| Formula | System | Method | Remark | Result |
|---|---|---|---|---|
| F⁺ fragment ion production via e⁻ + AsOF<sub>2</sub> → AsOF + F⁺ + 2e⁻ in the gas phase | - | r2SCAN-D4//ωB97X-D3(BJ) | not checked against measurements | thermochemical threshold E<sub>th</sub>(0 K) 20.21 eV |
| Ru(0001) (clean surface) | C atom (bonded to H, 2 C and Ru; one of 3 alike) of intact adsorbed (2,4-dimethylpentadienyl)(ethylcyclopentadienyl)ruthenium, surface coverage 0.99 nm⁻² | PBEsol ΔSCF on r2SCAN+rVV10 geometries | not checked against measurements; partly dissociated, with a bond stretched by over 18% | core-level C 1s binding-energy shift (relative to C bonded to H, 2 C and Ru in gaseous Ru(EtCp)(dmpd), 1.43, 1.43 and 2.18 Å from its heavy neighbours, after adding the adsorbate-free surface's work function) -0.23 eV |
| silicon | nickel interstitial adjacent to substitutional sulfur, μ<sub>tot</sub>(q = 0) = 0 μB, μ<sub>tot</sub>(q = -1) = 1 μB, q = 0 in a metastable atomic configuration | HISS | it has rearranged away from the named sites; such values missed their lab check | E<sub>em</sub> for electron capture at q = 0 (vertical, if radiative) 0.40 eV; E<sub>opt</sub> (vertical), electron photoionization to the conduction band from charge -1 0.67 eV; vertical emission energy for radiative hole capture at charge state -1 0.76 eV; vertical valence-band-to-defect transition energy, initial charge 0 1.02 eV |
| O-site vacancy in amorphous quaternary In–Ga–Zn–O, In:Ga:Zn = 1:3:6 | site-averaged | HSE | a learned potential made the glass; not checked against measurements; the RPA puts such levels lower in energy; some of its traps are shallow in r2SCAN, and may ionise in a larger cell | (2+/0) charge transition level below the CBM 0.10 eV; E<sub>C</sub> − ε(+2/0) after any downhill hop in each charge state 0.03 eV; depth of the +2/0 charge-transition level below the conduction-band minimum, same site for both charge states 0.25 eV |
| amorphous oxide with a metal composition of In:Ga:Zn = 1:1:2 | O atom (bonded to 2 In and 1 Zn; 3.45 Å from the defect) at an O vacancy (charge +2; the missing O was bonded to 2 In and 1 Ga; nearest metals In at 2.2 Å, Ga at 2.5 Å, In at 2.5 Å, Zn at 3.4 Å and In at 3.9 Å) | HSE06 on r2SCAN geometries | such values missed their lab check; a learned potential made the glass; includes a lasting rearrangement of the glass | oxygen-17 quadrupolar coupling C_Q 5.35 MHz |
| unmodified copper (100) | ordered monolayer of the carboxylic acid C11H5F17O2 (R-COOH → RCOO* + ½ H2, R = 1H,1H,2H,2H-perfluorodecyl) | optB88-vdW on rev-vdW-DF2 geometries | not checked against measurements; a small difference, which magnifies errors | incremental reaction energy per added molecule (2.25 → 2.63 nm⁻², negative if exothermic) -2.6 eV; incremental reaction energy per added molecule (2.63 → 3.16 nm⁻², negative if exothermic) -1.4 eV |
| regular network Hf-O bond near the interface of a-InGaZnO<sub>4</sub> with an a-HfO<sub>2</sub> overlayer | 2.3 Å into the amorphous HfO2 from interface 1, total charge 0, reaction: Hf-O + H2 → Hf-H + H-O | HISS | one path at one site in one model; not checked against measurements | initial-state energy relative to the isolated neutral site and gas-phase H<sub>2</sub> 1.30 eV; transition-state energy, E<sub>TS</sub>, with the bare neutral site and H<sub>2</sub> in the gas phase as the energy zero 1.75 eV; final-state energy on the reaction path, measured from the unreacted neutral site and isolated H<sub>2</sub> 1.23 eV |
| amorphous InGaZnO4 (cooled at 270 K/ps) | O atom (bonded to 3 In and 1 Ga; 2.91 Å from the defect) at an O vacancy (charge +2; the missing O was bonded to 2 In and 2 Zn; nearest metals In at 2.2 Å, In at 2.4 Å, Zn at 2.7 Å, Zn at 2.9 Å and Zn at 3.1 Å) | r²SCAN | not checked against measurements; a learned potential made the glass; without the cell's charged background, about 0.2 eV higher per unit of positive charge; with the core hole its sign may differ | O 1s binding energy shift in the initial-state approximation, relative to the O mean in the pristine film 1.03 eV; ΔE<sub>B</sub>(O 1s, initial state) with respect to the same site in the defect-free cell 0.20 eV |
| Al,Y-codoped m-HfO<sub>2</sub> (P21/c), 6.25% Al and 6.25% Y per cation site, compensating V_O on 3.12% of O sites | no applied stress, one SQS realization with cell contents Hf<sub>28</sub>Al<sub>2</sub>Y<sub>2</sub>O<sub>62</sub> | GGA-PBEsol | - | direction-averaged clamped-strain static permittivity 17.8; ε<sub>min</sub>^S (static, smallest principal value) 15.4; intermediate principal static dielectric constant (strain-clamped) 18.5; greatest principal value of the static relative permittivity tensor at zero strain change 19.4 |
| amorphous oxide with a metal composition of In:Ga:Zn = 2:3:1 | O atom (bonded to 2 Ga and 1 Zn; 3.37 Å from the defect) at an O vacancy holding one H (charge -1; as H on metal; the missing O was bonded to 1 In and 2 Ga; nearest metals Ga at 2.0 Å, In at 2.1 Å, Ga at 2.2 Å, Ga at 2.6 Å and Ga at 3.4 Å) | HSE06 on r2SCAN geometries | such values missed their lab check; a learned potential made the glass; it may ionize in a larger cell; metals trap two of the electrons, and in HSE06 such forms are almost never as stable as charge +1 | oxygen-17 quadrupolar coupling C_Q 4.36 MHz |
| neutral P atom interacting with a neutral Fe atom in vacuum | lowest electronic state located, positive if the negative end points away from Fe | scalar-relativistic r2SCAN | - | dipole moment with the atoms 1.8 Å apart 3.16 D; dipole moment with the atoms 2 Å apart 3.65 D |
| Al(CH<sub>3</sub>CH(CH<sub>2</sub>)CH<sub>3</sub>)2F* dissociation to Al(CH<sub>3</sub>CH(CH<sub>2</sub>)CH<sub>3</sub>)F* + CH<sub>3</sub>CH(CH<sub>2</sub>)CH<sub>3</sub>* on the Al/Co termination of CoAl(110) | - | r2SCAN+rVV10//rev-vdW-DF2 | the same calculation in rev-vdW-DF2 missed its lab check; an earlier saddle may be higher; no saddle was found on the path; the slab's lower magnetic state isn't used; the top lies below the separated reactants or products | energy barrier of the proposed pathway from the adsorbed reactant -0.10 eV; apparent barrier along the proposed path, referenced to the gas-phase reactant -2.34 eV |